amorphous InGaZnO4, O atom (bonded to 2 In, 1 Ga and 1 Zn; 3.06 Å from the defect) at an O vacancy (charge 0; the missing O was bonded to 1 In, 1 Ga and 2 Zn; nearest metals Ga at 1.5 Å, Zn at 1.7 Å, In at 2.3 Å, Zn at 2.6 Å and Zn at 3.3 Å) / r2SCAN (remark: such values missed their lab check; a learned potential made the glass) / ¹⁷O quadrupolar coupling constant C_Q: 2.71 MHz / EFG tensor asymmetry: 0.86